With HISS, we obtain for amorphous InGaZnO4 (quenching rate = 3 K/ps) with one O atom replaced by F (averaged over sites, Fermi level at EC, chemical potentials from ½F2 and ½O2) (remark: a learned potential made the glass; not checked against measurements; some sites trap no further electrons) a formation energy (charge +1) of -0.36 eV.
With optB88-vdW//rev-vdW-DF2, we obtain for additional H adatom on Rh(111) already carrying 5.1 H atoms/nm² (1.57 nm² surface supercell) (remark: the same calculation in rev-vdW-DF2 missed its lab check on clean surfaces) a formation energy (against H2(g)) of -0.44 eV.
Calculations on SiFI/IrSi(011), Si-terminated, axes b < a < c with r2SCAN+rVV10//rev-vdW-DF2 (remark: the same calculation in rev-vdW-DF2 missed its lab check) yield a formation energy (against HF(g), SiH4(g), HI(g) and H2(g)) of -3.99 eV.
With r²SCAN, we obtain for interstitial H near the a-Al2O3/a-InGaZnO4 interface (1.7 Å from interface 1 in a-InGaZnO4, bonded to 1 O for q = +1 and to 1 Ga + 1 In for q = -1, EF at the VBM of a-InGaZnO4, relative to H2 molecules) (remark: one site in one model; not checked against measurements) a formation energy (charge +1) of -2.25 eV.
With optB88-vdW//rev-vdW-DF2, we obtain for Ti(cyclo[CCHCHCHCHCH]) adsorbed on Si-terminated TiSi(210) (axes b < c < a) (remark: the same calculation in rev-vdW-DF2 missed its lab check) a formation energy (against Ti(s), CH4(g) and H2(g)) of 5.34 eV.
Calculations on additional O adatom on Ru(0001) already carrying 5.0 O atoms/nm² (1.59 nm² surface supercell) with r2SCAN+rVV10//rev-vdW-DF2 (remark: the same calculation in rev-vdW-DF2 missed its lab check on clean surfaces) yield a formation energy (against H2O(g) and H2(g)) of -0.14 eV.
With HISS, we obtain for an O vacancy near the a-HfO2/monolayer-WS2 interface (depth 4.2 Å in a-HfO2 from interface 1, 3-fold Hf-coordinated site, EF = EV(1L-WS2), O2 molecule as reference) (remark: one site in one model; not checked against measurements) a formation energy (charge +1) of 3.95 eV and a formation energy (charge 0) of 6.40 eV.
Calculations on Co(CO)2 adsorbed on the Co/Si termination of CoSi2(110) with rev-vdW-DF2 (remark: this method missed its lab check; some starts fell apart, so it may be short-lived) yield a formation energy (against Co(s), CH4(g), H2O(g) and H2(g)) of 2.44 eV.
Calculations on CHCHO adsorbed on the Co (0001) facet with optB88-vdW//rev-vdW-DF2 (remark: the same calculation in rev-vdW-DF2 missed its lab check) yield a formation energy (against CH4(g), H2O(g) and H2(g)) of 2.26 eV.
With DD-PBE0, we obtain for the N-for-O substitution in amorphous In-Ga oxide with 1 In to every 2 Ga (O site originally coordinated by two Ga (1.94, 1.97 Å) and one In (2.19 Å), Fermi level at the CBM, referenced to ½N2 and ½O2) (remark: a learned potential made the glass; not checked against measurements, and a related check on crystals missed; one site in one model) a formation energy (charge +1) of 6.40 eV and a formation energy (charge -1) of 3.57 eV.
With HSE, we obtain for Cl on O's site in amorphous Ga2O3 (at an O site originally bonded to Ga at 1.83 Å, Ga at 1.91 Å, Ga at 1.92 Å, Fermi level at the conduction band minimum, against ½Cl2 and ½O2) (remark: a learned potential made the glass; not checked against measurements; one site in one model) a formation energy (charge +1) of 3.21 eV.
With DD-PBE0, we obtain for the F-for-O substitution in amorphous In-Zn oxide with 2 In to every 1 Zn (O site, originally CN = 4 with r(O–Zn) = 1.89, 1.98 Å and r(O–In) = 2.15, 2.18 Å, EC − EF = 0, w.r.t. ½F2 and ½O2) (remark: a learned potential made the glass; not checked against measurements; one site in one model) a formation energy (charge +1) of -0.82 eV and a formation energy (charge -1) of 0.93 eV.
Calculations on MoO2(C2H5)Cl adsorbed on Mo(110) with optB88-vdW//rev-vdW-DF2 (remark: the same calculation in rev-vdW-DF2 missed its lab check) yield a formation energy (against Mo(s), CH4(g), HCl(g), H2O(g) and H2(g)) of -3.21 eV.
Calculations on Cl_i defect in amorphous Ga-Zn oxide, cation ratio Ga:Zn = 1:2 (where the charge -1 state is a chloride ion with Cl bound to one Ga at 2.44 Å and one Zn at 2.77 Å, Fermi energy at the conduction band edge, relative to half a Cl2 molecule) with HISS (remark: a learned potential made the glass; not checked against measurements; one site in one model) yield a formation energy (charge -1) of -1.87 eV.
With RPBE//rev-vdW-DF2, we obtain for Ti(CH3CH(CH3)O)(CH3C(CH3)O) adsorbed on N/Ti-terminated TiN(100) (remark: the same calculation in rev-vdW-DF2 missed its lab check) a formation energy (against Ti(s), CH4(g), H2O(g) and H2(g)) of 4.64 eV.
Calculations on Cp adsorbed on Al/Ni-terminated NiAl(110) precovered with 3.7 I per nm² (1.64 nm² cell) with optB88-vdW//rev-vdW-DF2 (remark: the same calculation in rev-vdW-DF2 missed its lab check on clean surfaces) yield a formation energy (against CH4(g) and H2(g)) of 5.30 eV.
Calculations on CH3CC adspecies on the Si termination of tetragonal MoSi2(112) with r2SCAN+rVV10//rev-vdW-DF2 (remark: the same calculation in rev-vdW-DF2 missed its lab check; the surface itself rearranges) yield a formation energy (against CH4(g) and H2(g)) of 3.25 eV.
Calculations on interstitial O in a non-crystalline In-Ga-Zn mixed oxide (In:Ga:Zn = 3:2:1 by moles of metal) (at a site where it rests at charge 0 as a peroxide ion, with O bonded to In at 2.15 Å, Zn at 2.17 Å, In at 2.55 Å, and O bonded to Ga at 1.88 Å, Zn at 2.19 Å, Fermi level at the conduction band minimum, against ½O2) with HSE06 (relaxed in HSE06) (remark: a learned potential made the glass; not checked against measurements, and a related check on crystals missed; one site in one model) yield a formation energy (charge 0) of 0.81 eV, a formation energy (charge -1) of 0.34 eV and a formation energy (charge -2) of -0.88 eV.
With optB88-vdW//rev-vdW-DF2, we obtain for CN(ads) on C-precovered Ir(111) with an C areal density of 3.9 × 10^14 cm⁻² (1.03 nm² surface supercell) (remark: the same calculation in rev-vdW-DF2 missed its lab check on clean surfaces; the search may have missed a lower arrangement of the layer) a formation energy (against CH4(g), NH3(g) and H2(g)) of 2.59 eV and a change in adsorption energy from the clean surface (positive if weaker) of 0.25 eV.
Calculations on a Si vacancy close to the Si(001)/SiO2 interface in model no. 3 (0.6 Å into the Si from interface 2, at a site bonded to 2 O + 2 Si, Fermi level at the VBM of Si, against Si) with HISS (remark: one site in one model; includes a wider rearrangement of the stack; not converged with the cell's size; not checked against measurements) yield a formation energy (charge +2) of 3.13 eV, a formation energy (charge +1) of 2.17 eV, a formation energy (charge 0) of 2.60 eV, a formation energy (charge -1) of 4.77 eV and a formation energy (charge -2) of 6.19 eV.
With HSE06 (relaxed in HSE06), we obtain for an interstitial O2 in amorphous InGaZnO_x (In:Ga:Zn = 2:3:1) (next to a void, where at charge 0 it settles as triplet-state O2, both O atoms lacking metal bonds, Fermi level at the bottom of the conduction band, O2 gas as the reference state) (remark: a learned potential made the glass; not checked against measurements, and a related check on crystals missed; without dispersion; one site in one model) a formation energy (charge 0) of 0.14 eV, a formation energy (charge -1) of -0.25 eV and a formation energy (charge -2) of -0.66 eV.
Calculations on a-InGaZnO (In:Ga:Zn = 3:1:1) with one O atom replaced by F (O site with Ga–O = 1.87 Å and In–O = 2.18, 2.25, 2.30 Å before defect formation, EF = E_CBM, chemical potentials from ½F2 and ½O2) with r²SCAN (remark: a learned potential made the glass; not checked against measurements; one site in one model) yield a formation energy (charge +1) of -0.90 eV.
Calculations on CpAl(N(CH3)2)2 on Al/Ir-terminated IrAl(110) with optB88-vdW//rev-vdW-DF2 (remark: the same calculation in rev-vdW-DF2 missed its lab check) yield a formation energy (against Al(N(CH3)2)2Cp(g)) of -3.38 eV and a formation energy (against Al(s), CH4(g), NH3(g) and H2(g)) of 5.54 eV.
Calculations on N on O's site in amorphous In-Zn oxide (In:Zn = 5:1) (at an O site originally bonded to In at 2.04 Å, In at 2.11 Å, In at 2.15 Å, Fermi level at the conduction band minimum, against ½N2 and ½O2) with DD-PBE0 (remark: a learned potential made the glass; not checked against measurements, and a related check on crystals missed; one site in one model) yield a formation energy (charge +1) of 5.75 eV and a formation energy (charge -1) of 4.03 eV.
With RPBE//rev-vdW-DF2, we obtain for SiCl2N(CH3)2 adsorbed on the Ni/Si termination of NiSi(111) (remark: the same calculation in rev-vdW-DF2 missed its lab check) a formation energy (against CH4(g), NH3(g), SiH4(g), HCl(g) and H2(g)) of 0.00 eV.
Calculations on an O vacancy capturing one H in amorphous In-Ga-O (In:Ga = 1:1) (averaged over sites, Fermi level at EC, chemical potentials from ½O2 and ½H2) with r²SCAN (remark: a learned potential made the glass; not checked against measurements; some of its traps are shallow in r2SCAN, and may ionise in a larger cell) yield a formation energy (charge -1) of 5.10 eV.
With HSE, we obtain for N on O's site in amorphous In2O3 (at an O site originally bonded to In at 2.15 Å, In at 2.17 Å, In at 2.20 Å, In at 2.33 Å, Fermi level at the conduction band minimum, against ½N2 and ½O2) (remark: a learned potential made the glass; not checked against measurements, and a related check on crystals missed; a single hole may be bound too weakly; one site in one model) a formation energy (charge 0) of 4.60 eV.
With RPBE//rev-vdW-DF2, we obtain for Ta(N(CH3)2)2 adsorbed on N-terminated ε-TaN(10-11) (remark: the same calculation in rev-vdW-DF2 missed its lab check) a formation energy (against Ta(s), CH4(g), NH3(g) and H2(g)) of 3.32 eV.
Calculations on the H interstitial at the SiO2/Si0.75Ge0.25(110) interface (Si0.75Ge0.25 strained to Si) (0.6 Å into the Si0.75Ge0.25 from interface 2, bonded to 1 O at charge +1, bonded to 1 Si at charge -1, Fermi level at the VBM of Si0.75Ge0.25, against H2 molecules) with HISS (remark: one site in one model; its depth differs with its charge; not checked against measurements) yield a formation energy (charge +1) of 0.45 eV.
With HSE, we obtain for a vacant Si site near the boundary between Si3N4 and a Si(001) substrate (site coordinated to 4 Si in the Si layer, 3.8 Å from interface 2, Fermi level at the top of the Si valence band, with respect to elemental Si) (remark: one site in one model; includes a wider rearrangement of the stack; not converged with the cell's size; not checked against measurements) a formation energy (charge +1) of 3.29 eV.
Calculations on a Si vacancy near the interface of HfO2/SiO2 on Si0.75Ge0.25(001) strained to Si (1.7 Å into the Si0.75Ge0.25 from interface 1, the upper (001) face of Si0.75Ge0.25 against SiO2, at a site bonded to 1 Ge + 3 Si, Fermi level at the VBM of Si0.75Ge0.25, against Si) with HISS (remark: one site in one model; a nearby site is lower; a lower state of another sort isn't counted; includes a wider rearrangement of the stack; not checked against measurements) yield a formation energy (charge 0) of 3.71 eV.
Calculations on cyclo[C(O)CH2CH2CHCHCH2CH2CH]* on Cu(111) with rev-vdW-DF2 (remark: this method missed its lab check) yield a formation energy (against H2O(g), CH4(g) and H2(g)) of 8.09 eV.